Computed values

formula  symmetry  method  remark  lowest optical phonon at the zone centre (negative if imaginary) [cm⁻¹]
tetragonal Au$_{2}$SnSr$_{3}$  #123  GGA-PBEsol  -  45.37
trigonal FeIO$_{6}$Sr  #149  GGA-PBEsol  not the ground state  108.5
HfCu2Al  P63/mmc  PET-OMat-S (machine-learned potential)  -  96.01
Au2Cu3InSn6  P-3m1  GGA-PBEsol  -  34.25